First-principles data

| formula | space group | system | theory | remark | A_iso(¹⁷⁷Hf) [MHz] | ¹⁷⁷Hf anisotropic hyperfine parameter b (A∥ = a + 2b) [MHz] |
|---|---|---|---|---|---|---|
| monoclinic HfO2 | P2_1/c, #14 | Ca(Hf)-Nb(Hf) associate, charge -2, spin 1/2, about C1 symmetry, nucleus: Hf with 7 O at 2.06 to 2.26 Å, 3.44 Å from the atom with the most spin | PBEsol on HSE06 geometries | hardly checked against measurements for such a metal; the isotropic part lacks core polarization | 12.3 | -0.23 |